DFT results

## trigonal BiSCl (P3m1)
AFQMC results
energy of cohesion: 3.041 eV per atom